Computed values

tetragonal Hf5NbIn2(100) surface (I4/mmm, No. 139), film thickness 10.8 Å by r2SCAN → work function 4.10 eV